DFT results

When MoW₂Ta₃ [Cmmm, #65] is calculated with r2SCAN meta-GGA, the mean density of states in a window of roughly ±0.4 eV centred on EF is 0.725 states/eV per atom.

When Sb₂Te₃Se₂ [Cm, #8] is calculated with SevenNet-l3i5+D3(BJ) (machine-learned potential) (remark: doubtful: it relaxed to a cell whose proportions differ from the given one's by over 8%), the atomic volume is 31.6 Å3/atom.

We ran SevenNet-l3i5 (machine-learned potential) on a neutral aluminum-site vacancy (V_Al) (site 3 of 3) in Al₃Ga₃As₂Sb₄ [Pm, #6] (24-atom cell, from the pure elements) and found that its defect formation energy is 1.52 eV.

When neutral iron on the zinc site (Fe_Zn) in ZnFe₄Ti [F4̄3m, #216] (24-atom cell, from the pure elements) is calculated with DFT-LDA (remark: doubtful: it includes the strain energy of another functional's geometry), the defect formation energy is 0.24 eV.

When the (100) surface of Ta2WTiC4 [I-4m2] (6.6 Å film) is calculated with HSE06 hybrid DFT, the theoretical bandgap is 0.00 eV.

We ran GGA-PBEsol on a neutral silver-site vacancy (V_Ag) in Cu₇Ag₂ [P3̄1m, #162] (27-atom cell, Ag-rich) and found that its defect formation energy is 0.54 eV.

When a neutral boron-site vacancy (V_B) in MgB₂F₈ [C2/m, #12] (33-atom cell, from the pure elements) is calculated with HSE06+D3(BJ) (remark: doubtful: it includes the strain energy of another functional's geometry), the defect formation energy is 14.22 eV.

When the (100) surface of YIrZn [Cmcm] (8.3 Å film) is calculated with DFT-LDA, the vacuum work function is 3.05 eV.

When CaSr₃S₄ [Cmmm, #65] is calculated with GAM, the enthalpy of formation is -1.83 eV/atom.

When a tantalum-for-niobium substitution (Ta_Nb) in A15 IrNb₃ (1 in 24) is calculated with PET-OMat-S (machine-learned potential), the energy of substitution is -0.07 eV.

We ran GGA-PBEsol on the (112̄0) surface plane of Sn₄MgTe₅ [R3̄m, #166] (4.4 Å film) and found that its IP is 4.89 eV.

Measurements on Cu (phase not stated) find a work function of 4.48 eV (mean of literature values, surface cleanliness less certain). We ran DFT-LDA on the (0001) surface plane of 9R copper (12.4 Å film) (remark: doubtful: the k-mesh, or the interpolation on it, may be too coarse) and found that its vacuum work function is 5.27 eV.